First-principles data

TlAgSr2Br6 (R3) by r2SCAN+rVV10 => valence-band hole effective mass within the ab plane 2.4 mₑ, c-axis hole mass mh,c 1.7 mₑ
WO3 (P-421m) by r²SCAN => valence-band hole effective mass within the ab plane 34 mₑ, c-axis hole mass mh,c 0.90 mₑ
tetragonal Sr2TeS (No. 123) by r2SCAN+rVV10 => valence-band hole effective mass within the ab plane 0.55 mₑ, c-axis hole mass mh,c 1.1 mₑ
monoclinic Cs4Tc6S13 (cesium technetium sulfide) (No. 15) by r2SCAN+rVV10 => effective hole mass along a direction tilted 4° from the c axis 1.3 mₑ, mh at 4° to the (100) plane normal 2.4 mₑ, hole effective mass along the b axis 16 mₑ
CsRh(SO4)2 (P-3) by r²SCAN => valence-band hole effective mass within the ab plane 18 mₑ
rhombohedral CsTl2AcCl6 (cesium thallium actinium chloride) (No. 146) by r2SCAN+rVV10 => valence-band hole effective mass within the ab plane 2.2 mₑ, c-axis hole mass mh,c 5.4 mₑ
monoclinic Rb2Ca2US6 (rubidium calcium uranium sulfide) (No. 12) by r2SCAN+rVV10 => hole effective mass along the b axis 1.9 mₑ, mh at 7° to the (100) plane normal 2.3 mₑ, effective hole mass along a direction tilted 7° from the c axis 4.8 mₑ
FrNaFe2Cl8 (C2/m) by r2SCAN+U+rVV10 => mh at 9° to the (100) plane normal 2.4 mₑ, hole effective mass along the b axis 5.5 mₑ, effective hole mass along a direction tilted 9° from the c axis 11 mₑ
CaCoTeO5 (C2/c) by r2SCAN+U => mh at 9° to the (100) plane normal 14 mₑ, hole effective mass along the b axis 23 mₑ
monoclinic KUSiO5(OH) (No. 4) by r²SCAN => hole effective mass along the b axis 2.0 mₑ, effective hole mass along a direction tilted 5° from the normal to the a–b plane 2.2 mₑ, hole effective mass at 5 degrees from the crystallographic a direction 3.8 mₑ
tetragonal ZnCN2 (zinc cyanamide) (No. 122) by r²SCAN => valence-band hole effective mass within the ab plane 4.8 mₑ, c-axis hole mass mh,c 1.1 mₑ
triclinic C10H19N2O5P (No. 2) by r2SCAN+rVV10 => hole effective mass at 5 degrees from the crystallographic a direction 5.0 mₑ, effective mass of holes at 15° to the ac-plane normal 20 mₑ, effective hole mass along a direction tilted 2° from the normal to the a–b plane 41 mₑ
monoclinic NaLi2Nb3N6 (sodium lithium niobium nitride) (No. 12) by r²SCAN => effective hole mass 18° away from the [10−1] direction 3.8 mₑ, hole effective mass perpendicular to that direction 0.33 mₑ
trigonal FrCu3S2 (francium copper sulfide) (No. 164) by r2SCAN+rVV10 => valence-band hole effective mass within the ab plane 0.73 mₑ, c-axis hole mass mh,c 2.6 mₑ
orthorhombic Cs3InAs2 (cesium indium arsenide) (No. 72) by r2SCAN+rVV10 => hole eff. mass (a direction) 1.3 mₑ, c-axis hole mass mh,c 1.7 mₑ, hole effective mass along the b axis 4.5 mₑ
monoclinic PbAl2I2Br6 (No. 12) by r2SCAN+rVV10 => effective hole mass 30° away from the [101] direction 3.2 mₑ, effective hole mass 8° away from the [10−1] direction 5.3 mₑ, hole effective mass along the b axis 5.8 mₑ